Q: What does r²SCAN give for the Σ7 (321) symmetric tilt boundary about [-111] in CsCl-type RuAl with copper in place of aluminum (1.0 solute atoms per nm²)?
A: The minimum Cu-Ru distance is 2.51 Å, the minimum Cu-Al distance is 2.60 Å, the Bader charge q_B of the Cu impurity is -0.09 e and the solute-induced expansion normal to the boundary (relative to the clean boundary) is -0.03 Å.